Calculated properties

transition-state theory on HSE06-D3(BJ)//r²SCAN+rVV10 gives the reaction O-H* + WF6 → O-WF5* + HF on Cu2O(100) with 5.6 bridging OH per nm² (a model of copper's native oxide) (1.43 nm² cell, gas at 10 Pa) (remark: r2SCAN+rVV10 missed its lab check on sticking probabilities) a log10 of the net rate per site in s⁻¹, ignoring competing reactions (150 °C) of -0.9, a log10 of the net rate per site in s⁻¹, ignoring competing reactions (250 °C) of -0.7, a log10 of the net rate per site in s⁻¹, ignoring competing reactions (350 °C) of -0.6 and a log10 of the net rate per site in s⁻¹, ignoring competing reactions (450 °C) of -0.5. r²SCAN with semicore states gives an In atom (bonded to 5 O at 2.09 to 2.31 Å) in a-In–Ga–Zn–O with cation ratio In:Ga:Zn = 5:1:6 (no defects, quench #2) (remark: such values missed their lab check, which had only other elements; a learned potential made the glass) a quadrupole coupling C_Q of ¹¹⁵In of 379 MHz. LAK ΔSCF on r²SCAN geometries gives a Ga atom (neighbours O at 1.83, 1.85 and 1.88 Å; H at 1.66 Å; nearest metal Zn at 3.06 Å; 1.66 Å from the defect) at an O vacancy holding one H (charge +1; as H on metal; the missing O was bonded to 1 In, 2 Ga and 1 Zn; nearest metals Ga at 1.8 Å, Zn at 1.9 Å, In at 2.6 Å, Ga at 2.9 Å and Ga at 3.3 Å) in a-In–Ga–Zn–O with cation ratio In:Ga:Zn = 1:3:6 (remark: not checked against measurements; a learned potential made the glass; includes a lasting rearrangement of the glass; without the cell's charged background, about 0.2 eV higher per unit of positive charge) a core-level Ga 2p binding-energy shift (relative to its element's mean in the defect-free film) of 0.38 eV. HSE06 hybrid DFT predicts that V_N defect in the interface region of Si4O5N2 on Si(001) (interface 1, depth 1.7 Å into a-Si4O5N2, 3 silicon neighbors) (remark: one site in one model; one charge is only metastable; a lower state of another sort isn't counted; this method missed its lab check) has a transition level above valence band of Si (+1/0) of 1.25 eV, a transition level below conduction band of Si (+1/0) of -0.13 eV, a transition level above valence band of amorphous Si4O5N2 (+1/0) of 3.70 eV and a transition level below conduction band of amorphous Si4O5N2 (+1/0) of 2.31 eV. r²SCAN with HSE06 band edges gives interstitial C in zinc-blende ZnSe (F-43m) (remark: a lower state may be missing) a highest stable charge of 2 e and a lowest stable charge of -1 e. HSE06-D3(BJ)//r²SCAN+rVV10 gives the etch step (*O)SiF3 + HF(g) → *OH + SiF4(g) (HF breaking the last Si-O back bond; once the site has reacted with 2 HF) on α-cristobalite SiO2(101) with 4.9 F per nm² (1.63 nm² cell) (remark: r2SCAN+rVV10 missed its lab check on barriers) an activation barrier (from the adsorbed state) of 1.28 eV, a transition-state energy (relative to the separated reactants) of 0.97 eV, a reverse barrier (from the adsorbed products) of 1.37 eV and an overall barrier (largest rise from any state to a later one, desorption included) of 1.28 eV. r²SCAN+rVV10 gives Au on Pt's site beside a vacancy of Se in free-standing monolayer 1T-PtSe2 (remark: depends on the cell's size; not checked against measurements) a formation energy when neutral (from fcc Au, fcc Pt and solid Se) of 3.14 eV. r²SCAN+rVV10 predicts that AlHMe2 adsorbed on bare anatase TiO2(101) (undissociated, 0.86 molecules/nm²) (remark: not checked against measurements; counts from the monomer, though the vapour can be largely dimers) has an adsorption energy (negative if bound) of -2.00 eV. DFT (PBEsol) predicts that θ-CuAl2 (I4/mcm) (r2SCAN-optimized geometry) has a mean Fermi velocity of 11.7 ×10⁵ m/s. ωB97M-V//ωB97X-D3(BJ) predicts that the gas-phase dissociative ionization e⁻ + PtOCl → PtCl + O⁺ + 2 e⁻ (remark: not checked against measurements; a ground state's spin is unsure; spin-contaminated) has a thermochemical threshold energy at 0 K of 17.39 eV. RPBE predicts that Ti_2 cluster adsorbed on Cu(111) (lowest-lying isomer found, unreacted with the support) (remark: the same calculation in r2SCAN+rVV10 missed its lab check) has a binding energy per atom against isolated adatoms (positive if bound) of 0.37 eV, an energy to detach one atom as an isolated adatom of 0.74 eV, an energy per atom relative to the bulk metal of 1.50 eV and a binding energy per atom against free atoms (positive if bound) of 3.32 eV. r²SCAN+rVV10 predicts that the clean W-terminated WC(0001) surface with an adsorbed Mo_5 cluster (lowest-lying isomer found, unreacted with the support) (remark: this method missed its lab check) has a binding energy per atom against isolated adatoms (positive if bound) of 0.44 eV, an energy to detach one atom as an isolated adatom of 0.30 eV, an energy per atom relative to the bulk metal of 0.98 eV, a binding energy per atom against free atoms (positive if bound) of 5.01 eV and an energy to split into adsorbed clusters of 3 and 2 atoms of 1.17 eV. a collision-limit estimate on ωB97M(2)//PBE0-D3(BJ) predicts that the gas-phase reaction BiH2(OEt) → BiH2 + OEt (remark: not checked against measurements) has a log10 of an upper bound on the high-pressure rate constant in s⁻¹ (200 °C) of -7.1, a log10 of an upper bound on the high-pressure rate constant in s⁻¹ (300 °C) of -2.6 and a log10 of an upper bound on the high-pressure rate constant in s⁻¹ (400 °C) of 0.6. RPBE//rev-vdW-DF2 gives CH3CH(CH3)NC(CH3)NC(CH)CH3* → CH3CH(CH3)NC(CH3)N* + CH3CCH* on Co/Si-terminated CoSi(100) an activation barrier from the adsorbed reactant of 0.45 eV. r2SCAN meta-GGA gives an In atom (bonded to 4 O; to 5 O without the defect; 3.64 Å from the defect) at interstitial H (charge -1; as H on metal; nearest metals In at 1.8 Å, Zn at 1.8 Å, In at 3.0 Å, Zn at 3.1 Å and Zn at 3.2 Å) in a-In–Ga–Zn–O with cation ratio In:Ga:Zn = 2:1:2 (remark: not checked against measurements; a learned potential made the glass; usually not the lowest form at this charge; without the cell's charged background, about 0.2 eV higher per unit of positive charge; with the core hole its sign may differ) an initial-state In 1s binding-energy shift (relative to its element's mean in the defect-free film) of -0.01 eV and an initial-state In 1s binding-energy shift (relative to the same atom without the defect) of -0.28 eV. LC-ωPBE-D3(BJ)/SMD//B3LYP-D4 gives the aqueous cleavage of the In-O bond of In(OH)2(H2O)-OZn(OH)(H2O)2 (a cluster model of an oxide of In, Ga, Zn or Sn, such as IGZO or ITO) by H3PO4 (3 additional explicit waters, etchant concentration 1 mol L⁻¹, via initial coordination of the entering ligand to the metal, not the lowest route located) (remark: this method missed its lab check; the vibrations don't confirm a saddle; the metal has fewer neighbors than in many solids, so may react far more easily than its film; the metal may hold too few waters; ωB97M-V's barriers on metals are below measured ones; forms with a further bridge, which can be much lower, were left out) a Gibbs energy barrier at 25 °C (largest rise from the reactants or any minimum reached first) of 26.1 kJ/mol. r²SCAN+rVV10 gives the Ru/o-Hf0.5Zr0.5O2/Ru stack in short circuit ((111)-oriented Pca2_1 film, (0001)-oriented metal) (6 cation planes thick, ordered alloy, hcp Ru strained to fit the film, abrupt single-domain model, polarization counted from cubic fluorite, polarized from bottom to top, with one O vacancy in the outermost layer at the top interface, one per 45 Å², neutral cell, planes counted from the interface that the polarization points away from) (remark: not checked against measurements) a defect-induced band shift relative to the Fermi level in cation plane 1 of -0.02 eV, a defect-induced band shift relative to the Fermi level in cation plane 2 of -0.05 eV, a defect-induced band shift relative to the Fermi level in cation plane 3 of -0.08 eV, a defect-induced band shift relative to the Fermi level in cation plane 4 of -0.10 eV, a defect-induced band shift relative to the Fermi level in cation plane 5 of -0.11 eV and a defect-induced band shift relative to the Fermi level in cation plane 6 of -0.02 eV. r²SCAN+rVV10 gives pseudomorphic Co on Ni(111) (1 monolayer) a work function of 5.27 eV, a shortest distance from the first layer to substrate Ni of 2.42 Å, a Bader charge per atom of the first layer of 0.04 e, a magnitude of the top layer's Hirshfeld spin moment per atom of 1.88 μB and a top layer's d-band centre relative to the Fermi level of -1.91 eV. r²SCAN+rVV10 gives the band of the O-H stretch of weakly hydrogen-bonded OH bonded to Ga (6 modes per cell) on GaN(10-10) passivated with one OH group on every outermost Ga and one H atom on every outermost N (computational cell 1.0 nm² in area) a mean length of the stretching bonds of 0.968 Å, a Cartesian force constant between the bond's two atoms (along the bond) of 47.6 eV/Å² and a hydrogen-bond length from H to O of 2.38 Å. optB88-vdW//rev-vdW-DF2 gives the reaction BOC(CF3)(CHC(CF3)(O))* → hfac* + B* on Ir(211) (hfac: hexafluoroacetylacetonate) (remark: the same calculation in rev-vdW-DF2 missed its lab check) an activation barrier from the adsorbed reactant of 1.16 eV. PBE0-D3(BJ) gives gaseous CI4 a dipole moment of 0.00 D, a HOMO energy of -7.32 eV, a computed HOMO-LUMO gap of 3.92 eV, a zero-point energy of 15.1 kJ/mol, a standard entropy at 298 K of 385 J/(mol K) and a harmonic wavenumber of the strongest infrared band of 598 cm-1. r²SCAN+rVV10 predicts that SbEt3 adsorbed on hydroxylated α-Al2O3(0001), with 15.3 bridging OH per nm² (undissociated, 0.73 molecules/nm²) has a shortest nonbonded distance from adsorbate Sb to surface H of 2.77 Å and a largest change in Sb-C bond length on adsorption of -0.011 Å. r2SCAN meta-GGA predicts that Sn on Si's site next to a vacancy of Si in diamond cubic Si (Fd-3m) (net spin 1 μB at charge -1 and 0 μB at charge -2) (remark: it has rearranged away from the named sites; one charge would lose its carrier to a band; such barriers missed their lab check, and real ones can be far lower) has a classical capture barrier from the configuration-coordinate curves (electron capture at charge -1) of 0.01 eV and a Marcus capture barrier (electron capture at charge -1) of 0.01 eV. harmonic transition-state theory on rev-vdW-DF2 predicts that MoO(OH)Cl2* dissociation to MoO2Cl2* and H* on the Mo/N termination of β-Mo2N(001) (remark: this method missed its lab check on barriers) has a log10 of the forward rate constant in s⁻¹ (200 °C) of 3.1, a log10 of the forward rate constant in s⁻¹ (300 °C) of 4.7, a log10 of the forward rate constant in s⁻¹ (400 °C) of 5.9 and a log10 of the backward rate constant in s⁻¹ (300 °C, per site at unit coverages) of -1.9.